trigonal NbBe2C2 (P-3m1)
functional: DFT-r2SCAN
theoretical density: 5.20 g cm⁻³
E_hull (compound itself excluded from the hull): 67 meV atom⁻¹
E_coh: 6.21 eV atom⁻¹
DOS(EF): 0.21 per eV per atom